Simulation summary

[DFT (r2SCAN)] cesium rubidium copper antimonide (Cs3Rb2CuSb2) (space group R-3m, no. 166), (11-20) slab, 12.5 Å thin film: γ_surf = 0.3 J m⁻²
[DFT (LDA)] potassium iridium fluoride (KIrF6) (space group R-3m, no. 166), (11-20) slab, 7.6 Å thin film: work function = 7.2 eV
[optPBE-vdW] MnAu3 intermetallic (space group P63/mmc, no. 194), (0001) slab, 4.7 Å thin film (remark: not the ground state): net magnetization = 1.1 μ_B/atom
[r2SCAN+rVV10] iron niobium oxide (FeNb2O6) (space group C2/m, no. 12): formation energy from the elements = -2.6 eV per atom
[HSE03] Sb3Se4 (space group R-3m, no. 166): electronic density of states near the Fermi level (within about 0.4 eV) = 0.366 states/eV per atom
[PET-MAD-S 1.6 (machine-learned potential)] PdAg3 intermetallic (space group P63/mmc, no. 194), (0001) slab, 11.6 Å thin film: γ_surf = 1.0 J m⁻²
[optB88-vdW] MnIr3Al2 intermetallic (space group P-3m1, no. 164), (10-10) slab, 3.7 Å thin film (remark: doubtful: it includes the strain energy of another functional's geometry): γ_surf = 2.7 J m⁻²
[rVV10] SnGe4S4Se (space group Cm), neutral S vacancy (site 4 of 4), 30-atom cell, from the pure elements: formation enthalpy = 2.3 eV
[mBEEF] MoPt3 intermetallic (space group I4/mmm, no. 139), (100) slab, 7.7 Å thin film (remark: doubtful: it includes the strain energy of another functional's geometry): γ_surf = 2.5 J m⁻²
[hybrid DFT (HSE06)] CaNbO3 (space group R3c), Na substituting for Ca, 1 in 6: substitutional energy = 0.6 eV
[DFT (LDA)] lithium niobium oxide (LiNbO2) (space group P63/mmc, no. 194), Sc_Nb, on 1 of 8 sublattice sites (remark: doubtful: it includes the strain energy of another functional's geometry): substitutional energy = -0.5 eV
[r2SCAN+D3(BJ)-ATM] lithium niobium telluride (LiNbTe2) (space group P63/mmc, no. 194), Ti_Nb, on 1 of 8 sublattice sites: substitutional energy = -0.5 eV
[HSEsol+SOC] NSb2Sr4, (100)-cut slab, thickness ≈ 10 Å, indices referred to the ordered cell: work function = 3.7 eV
[DFT-PBEsol] CuIn2AsTe2 (space group I-4m2), (100) surface, 8.7 Å film: γ_surf = 0.4 J m⁻²
[DFT (r2SCAN)] MgCu2-type Pt2Yb, V_Pt^0, ytterbium-rich, 24 atoms/cell (remark: doubtful): formation enthalpy = 0.9 eV
[r2SCAN+rVV10] Mn3PtNi4 intermetallic (space group Cmmm, no. 65): net magnetization = 1.8 μ_B/atom
[hybrid DFT (HSE06)] hafnium zinc gallium nitride (Hf4ZnGaN2) (space group P-6m2, no. 187), V_Hf^0 (site 2 of 2), 32-atom simulation cell: electronic density of states near the Fermi level (within about 0.4 eV) = 0.299 states/eV per atom
[hybrid DFT (HSE06)] Rh3Ni3Cu2Al8 intermetallic (space group P4/mmm, no. 123), Rh_Al^0 (14-fold site), 32-atom simulation cell: electronic density of states near the Fermi level (within about 0.4 eV) = 0.310 states/eV per atom
[MS1] FeCoAl2 (space group Fm-3m): theoretical VBM–CBM gap = 0.0 eV
[hybrid DFT (HSE06)] Pt8Pd intermetallic, (110)-cut slab, ~12 Å thick ({100} of the parent cubic lattice), outermost Pt replaced by Ir: work function = 6.0 eV
[MGGAC] La2IrRhB2N2 (space group P-4m2), (001) surface, 7.5 Å film: electronic density of states near the Fermi level (within about 0.2 eV) = 0.274 states/eV per atom
[AM05] As6Ga7InP2 (space group Cmm2, no. 35): theoretical max. energy gap near EF = 0.553 eV, theoretical occupied-unoccupied gap = 0.553 eV
[r2SCAN+rVV10] yttrium nickel copper arsenide (Y2Ni4CuAs3) (space group P-4m2, no. 115), Ni_As^0 (5-fold site), 30-atom simulation cell (remark: doubtful: the average over energy may be far from the value at the Fermi level itself, and can even change the other way): electronic density of states near the Fermi level (within about 0.4 eV) = 0.606 states/eV per atom
[DFT-PBEsol] W5RuPt4 intermetallic (space group P4/mmm, no. 123) (remark: without LO-TO splitting): highest optical phonon frequency at Γ = 229 cm^-1